First-principles data

* CuZn2Ga6 intermetallic (#146): r2SCAN N_3d(E_F) of Cu in states/(eV·Cu atom) 0.074, N_3d(E_F) of Zn in states/(eV·Zn atom) 0.010, N_4s(E_F) of Ga in states/(eV·Ga atom) 0.064, N_4p(E_F) of Ga in states/(eV·Ga atom) 0.32
* Zr2Ni3CuIn2 intermetallic (#156): r2SCAN N_4d(E_F) of Zr in states/(eV·Zr atom) 0.72, N_3d(E_F) of Ni in states/(eV·Ni atom) 0.46, N_3d(E_F) of Cu in states/(eV·Cu atom) 0.11, N_5s(E_F) of In in states/(eV·In atom) 0.015, N_5p(E_F) of In in states/(eV·In atom) 0.42
* Sr2GaSi (P21/m): r2SCAN N_4d(E_F) of Sr in states/(eV·Sr atom) 0.47, N_4s(E_F) of Ga in states/(eV·Ga atom) 0.010, N_4p(E_F) of Ga in states/(eV·Ga atom) 0.73, N_3p(E_F) of Si in states/(eV·Si atom) 0.29
* Rh2IrGa3 intermetallic (#123): r2SCAN N_4d(E_F) of Rh in states/(eV·Rh atom) 0.44, N_5d(E_F) of Ir in states/(eV·Ir atom) 0.28, N_4s(E_F) of Ga in states/(eV·Ga atom) 0.057, N_4p(E_F) of Ga in states/(eV·Ga atom) 0.12
* CaSc3Ga4 intermetallic (#123): r2SCAN N_3d(E_F) of Ca in states/(eV·Ca atom) 0.26, N_3d(E_F) of Sc in states/(eV·Sc atom) 0.72, N_4s(E_F) of Ga in states/(eV·Ga atom) 0.029, N_4p(E_F) of Ga in states/(eV·Ga atom) 0.20
* HfMo3 intermetallic (#71): r2SCAN N_5d(E_F) of Hf in states/(eV·Hf atom) 0.52, N_4d(E_F) of Mo in states/(eV·Mo atom) 0.47
* Sr2Pt3Au4 intermetallic (#69): r2SCAN N_4d(E_F) of Sr in states/(eV·Sr atom) 0.20, N_5d(E_F) of Pt in states/(eV·Pt atom) 0.33, N_5d(E_F) of Au in states/(eV·Au atom) 0.059
* Sr4Ti4O11 (strontium titanium oxide) (#38): r2SCAN+U N_4d(E_F) of Sr in states/(eV·Sr atom) 0.028, N_3d(E_F) of Ti in states/(eV·Ti atom) 0.71, N_2p(E_F) of O in states/(eV·O atom) 0.022
* Ti6Mn5Au (Immm): r2SCAN N_3d(E_F) of Ti in states/(eV·Ti atom) 0.80, N_3d(E_F) of Mn in states/(eV·Mn atom) 0.80, N_5d(E_F) of Au in states/(eV·Au atom) 0.12
* Y4Co3Cu intermetallic (#25): r2SCAN N_4d(E_F) of Y in states/(eV·Y atom) 0.58, N_3d(E_F) of Co in states/(eV·Co atom) 0.39, N_3d(E_F) of Cu in states/(eV·Cu atom) 0.088
* MgTi5Ir6 intermetallic (#71): r2SCAN N_3d(E_F) of Ti in states/(eV·Ti atom) 1.16, N_5d(E_F) of Ir in states/(eV·Ir atom) 0.33
* La4BiSbS2 (#10): r2SCAN+rVV10 N_5d(E_F) of La in states/(eV·La atom) 0.68, N_4f(E_F) of La in states/(eV·La atom) 0.13, N_6s(E_F) of Bi in states/(eV·Bi atom) 0.002, N_6p(E_F) of Bi in states/(eV·Bi atom) 0.14, N_5s(E_F) of Sb in states/(eV·Sb atom) 0.002, N_5p(E_F) of Sb in states/(eV·Sb atom) 0.12
* LaMg2Ge (lanthanum magnesium germanide) (#123): r2SCAN N_5d(E_F) of La in states/(eV·La atom) 0.81, N_4f(E_F) of La in states/(eV·La atom) 0.090, N_4s(E_F) of Ge in states/(eV·Ge atom) 0.021, N_4p(E_F) of Ge in states/(eV·Ge atom) 0.23
* Ti3Co4In intermetallic (#123): r2SCAN N_3d(E_F) of Ti in states/(eV·Ti atom) 0.48, N_3d(E_F) of Co in states/(eV·Co atom) 0.14, N_5s(E_F) of In in states/(eV·In atom) 0.012, N_5p(E_F) of In in states/(eV·In atom) 0.20
* Mn2Pd6Ag intermetallic (#12): r2SCAN N_3d(E_F) of Mn in states/(eV·Mn atom) 0.10, N_4d(E_F) of Pd in states/(eV·Pd atom) 0.40, N_4d(E_F) of Ag in states/(eV·Ag atom) 0.048
* MnRu3Al4 intermetallic (#139): r2SCAN N_3d(E_F) of Mn in states/(eV·Mn atom) 0.23, N_4d(E_F) of Ru in states/(eV·Ru atom) 0.42, N_3p(E_F) of Al in states/(eV·Al atom) 0.14
* Ca2Au7In intermetallic (#115): r2SCAN N_3d(E_F) of Ca in states/(eV·Ca atom) 0.26, N_5d(E_F) of Au in states/(eV·Au atom) 0.066, N_5s(E_F) of In in states/(eV·In atom) 0.11, N_5p(E_F) of In in states/(eV·In atom) 0.49
* ZrCr2CP (#63): r2SCAN N_4d(E_F) of Zr in states/(eV·Zr atom) 0.46, N_3d(E_F) of Cr in states/(eV·Cr atom) 0.68, N_2p(E_F) of C in states/(eV·C atom) 0.061, N_3p(E_F) of P in states/(eV·P atom) 0.068
* LaIr3AuB (lanthanum iridium gold boride) (#191): r2SCAN N_5d(E_F) of La in states/(eV·La atom) 0.33, N_4f(E_F) of La in states/(eV·La atom) 0.067, N_5d(E_F) of Ir in states/(eV·Ir atom) 0.83, N_5d(E_F) of Au in states/(eV·Au atom) 0.20, N_2p(E_F) of B in states/(eV·B atom) 0.24
* CaTi3Bi4 (Fmmm): r2SCAN N_3d(E_F) of Ca in states/(eV·Ca atom) 0.099, N_3d(E_F) of Ti in states/(eV·Ti atom) 0.66, N_6s(E_F) of Bi in states/(eV·Bi atom) 0.005, N_6p(E_F) of Bi in states/(eV·Bi atom) 0.13
* Pd8Al intermetallic (#139): r2SCAN N_4d(E_F) of Pd in states/(eV·Pd atom) 1.21, N_3p(E_F) of Al in states/(eV·Al atom) 0.16
* Ba2AgSe3 (barium silver selenide) (#63): r2SCAN+rVV10 N_4d(E_F) of Ag in states/(eV·Ag atom) 0.39, N_5d(E_F) of Ba in states/(eV·Ba atom) 0.11, N_4p(E_F) of Se in states/(eV·Se atom) 0.99
* La2PdSi3 (lanthanum palladium silicide) (#44): r2SCAN N_5d(E_F) of La in states/(eV·La atom) 0.60, N_4f(E_F) of La in states/(eV·La atom) 0.061, N_4d(E_F) of Pd in states/(eV·Pd atom) 0.15, N_3p(E_F) of Si in states/(eV·Si atom) 0.16
* SrSeBr (#64): r2SCAN+rVV10 N_4d(E_F) of Sr in states/(eV·Sr atom) 0.027, N_4p(E_F) of Se in states/(eV·Se atom) 0.45, N_4p(E_F) of Br in states/(eV·Br atom) 0.004